Computed values

## Cs3W2Br9 (space group R3m)
DFT-r2SCAN results
magnetic moment: 0.00 μB per atom